Simulation summary

Calculations on a Ga atom (bonded to 4 O; 3.78 Å from the defect) at interstitial H (charge -1; as H on metal; nearest metals In at 1.7 Å, Ga at 2.7 Å, In at 2.8 Å, Ga at 2.8 Å and Ga at 3.4 Å) in amorphous In-Ga oxide (In:Ga = 1:1) with LAK on r2SCAN geometries (remark: such values missed their lab check; a learned potential made the glass; usually not the lowest form at this charge) yield a quadrupole coupling C_Q of ⁷¹Ga of 17.6 MHz.
With HSE06 on r2SCAN geometries, we obtain for a Ga atom (bonded to 6 O; 3.21 Å from the defect) at an O vacancy (charge 0; the missing O was bonded to 3 Ga; nearest metals Ga at 1.7 Å, Ga at 1.7 Å, Ga at 2.1 Å, Ga at 3.1 Å and Ga at 3.2 Å) in amorphous Ga2O3 (remark: such values missed their lab check; a learned potential made the glass) a quadrupole coupling C_Q of ⁷¹Ga of 16.7 MHz.
With r2SCAN, we obtain for a Ga atom (bonded to 4 O; 3.16 Å from the defect) at an O vacancy (charge +2; the missing O was bonded to 1 In, 1 Ga and 1 Zn; nearest metals Zn at 2.2 Å, In at 2.4 Å, Ga at 2.7 Å, Ga at 3.2 Å and Ga at 3.8 Å) in In-Ga-Zn oxide (amorphous, 1:4:1 metal atomic ratio) (remark: such values missed their lab check; a learned potential made the glass) a quadrupole coupling C_Q of ⁷¹Ga of 16.0 MHz and a field-gradient asymmetry η of 0.15.
With r2SCAN, we obtain for a Ga atom (bonded to 4 O; 2.93 Å from the defect) at interstitial H (charge +1; as a hydroxyl; nearest metals Ga at 2.5 Å, In at 2.6 Å, Ga at 2.6 Å, In at 2.6 Å and Ga at 2.7 Å) in In-Ga-O in the amorphous phase (In:Ga at. ratio 1:5) (remark: such values missed their lab check; a learned potential made the glass) a quadrupole coupling C_Q of ⁷¹Ga of 22.0 MHz and a field-gradient asymmetry η of 0.51.
With HSE06 on r2SCAN geometries, we obtain for a Ga atom (bonded to 4 O at 1.82 to 1.89 Å) (the lower in coupling of 2 such) in amorphous In-Ga-Zn oxide (In:Ga:Zn = 3:1:1) (defect-free, quenched sample 8) (remark: such values missed their lab check; a learned potential made the glass) a quadrupole coupling C_Q of ⁷¹Ga of -19.1 MHz.
Calculations on a Ga atom (bonded to 4 O at 1.80 to 1.85 Å) in In-Ga-Zn oxide (amorphous, 2:3:1 metal atomic ratio) (quenched sample no. 4, free of defects) with HSE06 on r2SCAN geometries (remark: such values missed their lab check; a learned potential made the glass) yield a quadrupole coupling C_Q of ⁷¹Ga of -10.4 MHz.
With r2SCAN, we obtain for a Ga atom (bonded to 4 O at 1.82 to 1.87 Å) in Ga-Zn-O in the amorphous phase (Ga:Zn at. ratio 2:1) (quenched sample no. 3, free of defects) (remark: such values missed their lab check; a learned potential made the glass) a quadrupole coupling C_Q of ⁷¹Ga of -11.3 MHz and a field-gradient asymmetry η of 0.38.
Calculations on a Ga atom (bonded to 5 O; 3.37 Å from the defect) at interstitial H (charge -1; as H on metal; nearest metals Zn at 1.8 Å, In at 1.8 Å, Zn at 3.2 Å, Ga at 3.4 Å and Ga at 3.7 Å) in In-Ga-Zn oxide (amorphous, 4:1:1 metal atomic ratio) with LAK on r2SCAN geometries (remark: such values missed their lab check; a learned potential made the glass; usually not the lowest form at this charge; includes a lasting rearrangement of the glass) yield a quadrupole coupling C_Q of ⁷¹Ga of -20.8 MHz.
With r2SCAN, we obtain for a Ga atom (bonded to 5 O; 3.70 Å from the defect) at an O vacancy with one H 4.4 Å away (charge +1; as H on metal; the missing O was bonded to 2 Ga and 1 Zn; the metals nearest to the vacant site are Ga at 1.8 Å, Ga at 2.0 Å, Zn at 2.7 Å, Zn at 2.9 Å and Zn at 3.2 Å) in InGaZnO₄ quenched into the amorphous state at 3 K ps⁻¹ (remark: such values missed their lab check; a learned potential made the glass) a quadrupole coupling C_Q of ⁷¹Ga of 17.9 MHz and a field-gradient asymmetry η of 0.81.
Calculations on a Ga atom (bonded to 5 O at 1.89 to 2.05 Å) in In-Ga-Zn oxide (amorphous, 1:2:1 metal atomic ratio) (quenched sample no. 8, free of defects) with HSE06 on r2SCAN geometries (remark: such values missed their lab check; a learned potential made the glass) yield a quadrupole coupling C_Q of ⁷¹Ga of -10.8 MHz.
Calculations on a Ga atom (bonded to 5 O; 3.12 Å from the defect) at interstitial H (charge -1; as H on metal; nearest metals Ga at 1.6 Å, In at 2.1 Å, Ga at 2.8 Å, Ga at 2.8 Å and Ga at 2.8 Å) in In-Ga-O in the amorphous phase (In:Ga at. ratio 1:2) with HSE06 on r2SCAN geometries (remark: such values missed their lab check; a learned potential made the glass; usually not the lowest form at this charge) yield a quadrupole coupling C_Q of ⁷¹Ga of 11.1 MHz.
With LAK on r2SCAN geometries, we obtain for a Ga atom (bonded to 4 O; 3.02 Å from the defect) at interstitial H (charge -1; as a hydroxyl; nearest metals Zn at 2.5 Å, Zn at 2.5 Å, Zn at 2.8 Å, Zn at 2.9 Å and Ga at 3.0 Å) in Ga-Zn-O in the amorphous phase (Ga:Zn at. ratio 1:5) (remark: such values missed their lab check; a learned potential made the glass; metals trap two of the electrons, and in HSE06 such forms are almost never as stable as charge +1; includes a lasting rearrangement of the glass) a quadrupole coupling C_Q of ⁷¹Ga of 17.6 MHz.
Calculations on a Ga atom (bonded to 4 O at 1.82 to 1.84 Å) in In-Ga-Zn oxide (amorphous, 2:1:3 metal atomic ratio) (quenched sample no. 5, free of defects) with r2SCAN (remark: such values missed their lab check; a learned potential made the glass; the sign means little, as η is near 1) yield a quadrupole coupling C_Q of ⁷¹Ga of 13.0 MHz and a field-gradient asymmetry η of 0.95.
With r2SCAN, we obtain for a Ga atom (bonded to 4 O at 1.83 to 2.05 Å) in Ga-Zn-O in the amorphous phase (Ga:Zn at. ratio 1:2) (quenched sample no. 7, free of defects) (remark: such values missed their lab check; a learned potential made the glass) a quadrupole coupling C_Q of ⁷¹Ga of 26.8 MHz and a field-gradient asymmetry η of 0.32.
With r2SCAN, we obtain for a Ga atom (bonded to 5 O at 1.87 to 2.02 Å) in In-Ga-O in the amorphous phase (In:Ga at. ratio 2:1) (quenched sample no. 8, free of defects) (remark: such values missed their lab check; a learned potential made the glass) a quadrupole coupling C_Q of ⁷¹Ga of -10.7 MHz and a field-gradient asymmetry η of 0.07.
Calculations on a Ga atom (bonded to 5 O at 1.83 to 2.18 Å) in In-Ga-Zn oxide (amorphous, 1:3:2 metal atomic ratio) (quenched sample no. 6, free of defects) with HSE06 on r2SCAN geometries (remark: such values missed their lab check; a learned potential made the glass) yield a quadrupole coupling C_Q of ⁷¹Ga of -25.3 MHz.
With HSE06 on r2SCAN geometries, we obtain for a Ga atom (bonded to 4 O at 1.82 to 1.89 Å) (the higher in coupling of 2 such) in In-Ga-O in the amorphous phase (In:Ga at. ratio 3:1) (quenched sample no. 6, free of defects) (remark: such values missed their lab check; a learned potential made the glass; the sign means little, as η is near 1) a quadrupole coupling C_Q of ⁷¹Ga of 25.9 MHz.
Calculations on a Ga atom (bonded to 4 O at 1.83 to 1.89 Å) (the 3rd highest in coupling of 3 such) in In-Ga-Zn oxide (amorphous, 1:3:6 metal atomic ratio) (quenched sample no. 5, free of defects) with r2SCAN (remark: such values missed their lab check; a learned potential made the glass; the sign means little, as η is near 1) yield a quadrupole coupling C_Q of ⁷¹Ga of -15.9 MHz and a field-gradient asymmetry η of 0.91.
Calculations on a Ga atom (bonded to 4 O; to 5 O without the defect; 2.42 Å from the defect) at an O vacancy (charge +2; the missing O was bonded to 2 Ga and 2 Zn; nearest metals Ga at 2.2 Å, Ga at 2.4 Å, Zn at 2.5 Å, Zn at 2.8 Å and Ga at 3.4 Å) in Ga-Zn-O in the amorphous phase (Ga:Zn at. ratio 5:1) with HSE06 on r2SCAN geometries (remark: such values missed their lab check; a learned potential made the glass) yield a quadrupole coupling C_Q of ⁷¹Ga of 25.1 MHz.
Calculations on a Ga atom (bonded to 5 O; 3.70 Å from the defect) at interstitial H (charge +1; as a hydroxyl; nearest metals Zn at 2.3 Å, Zn at 2.4 Å, Zn at 2.4 Å, Zn at 2.6 Å and Ga at 3.6 Å) in amorphous Ga-Zn oxide (Ga:Zn = 1:1) with LAK on r2SCAN geometries (remark: such values missed their lab check; a learned potential made the glass) yield a quadrupole coupling C_Q of ⁷¹Ga of 12.4 MHz.
With LAK on r2SCAN geometries, we obtain for a Ga atom (bonded to 4 O; 3.84 Å from the defect) at an O vacancy (charge +2; the missing O was bonded to 4 In; nearest metals In at 2.3 Å, In at 2.4 Å, In at 2.5 Å, In at 2.6 Å and Ga at 3.5 Å) in amorphous In-Ga-Zn oxide (In:Ga:Zn = 3:1:2) (remark: such values missed their lab check; a learned potential made the glass) a quadrupole coupling C_Q of ⁷¹Ga of 16.6 MHz.
With LAK on r2SCAN geometries, we obtain for a Ga atom (bonded to 5 O; 3.96 Å from the defect) at an O vacancy with one H 2.8 Å away (charge -1; as H on metal; the missing O was bonded to 3 In; the metals nearest to the vacant site are In at 1.9 Å, In at 2.0 Å, In at 2.5 Å, In at 3.1 Å and In at 3.2 Å) in In-Ga-Zn oxide (amorphous, 4:2:3 metal atomic ratio) (remark: such values missed their lab check; a learned potential made the glass; metals trap two of the electrons, and in HSE06 such forms are almost never as stable as charge +1) a quadrupole coupling C_Q of ⁷¹Ga of -20.6 MHz.
With LAK on r2SCAN geometries, we obtain for a Ga atom (bonded to 5 O; to 4 O without the defect; 3.87 Å from the defect) at interstitial H (charge -1; as H on metal; nearest metals Zn at 1.6 Å, In at 2.0 Å, Zn at 2.4 Å, Zn at 2.6 Å and Zn at 3.2 Å) in In-Ga-Zn oxide (amorphous, 5:1:6 metal atomic ratio) (remark: such values missed their lab check; a learned potential made the glass; usually not the lowest form at this charge; includes a lasting rearrangement of the glass) a quadrupole coupling C_Q of ⁷¹Ga of -15.8 MHz.